half-Heusler HfNiSn (F-43m)
functional: PBEsol
shear modulus (Hill average): 84.59 GPa
Young's modulus (Hill average): 211.5 GPa
elastic constant C11: 265.9 GPa
elastic constant C12: 78.45 GPa
elastic constant C44: 79.01 GPa
Poisson's ratio (Hill average): 0.250
lab value: shear modulus = 65.9 GPa (half-Heusler, isotropic polycrystal, printed as c44, RUS), Young's modulus = 161.1 GPa (half-Heusler, polycrystal, hot-pressed, RUS), Poisson's ratio = 0.223 (half-Heusler, polycrystal, RUS)

Co6 Mo1 Ti1 (P-6m2)
functional: BLYP
remark: doubtful: it includes the strain energy of another functional's geometry
energy of formation: -0.10 eV/atom

rock-salt CaS (Fm-3m)
functional: GW (G0W0@PBE)
calculated band gap: 4.10 eV
lab value: band gap = 4.4 eV (indirect)

zinc-blende aluminium arsenide (F-43m), -1% strain applied along the [111] axis
functional: LDA
hole mass (harmonic mean over directions): 0.244 m_e
energy relative to the unstrained cell: 0.933 meV/atom
uniaxial stress, positive in tension: -1.338 GPa

Pt1 Rh3 (Pm-3m)
functional: rev-vdW-DF2
volume: 14.3 Å³/atom

Ge1 Mg8 Si3 (Pm-3m)
functional: PBEsol
shear modulus (Hill average): 43.74 GPa
Young's modulus (Hill average): 103.8 GPa
highest zone-centre vibration of the computed cell: 327.2 cm⁻¹
energy of mixing from Mg2Si and Mg2Ge in the Fm-3m structure: 0.059 meV/atom
Poisson's ratio (Hill average): 0.187
longitudinal speed of sound in a polycrystal: 7.029 km/s

Bi2 Ca1 Mg2 (P-3m1)
functional: HSE06@PBE
calculated smallest direct gap: 1.174 eV

In2GaN3 (P-3m1)
functional: HSE06@PBE
calculated band gap: 1.44 eV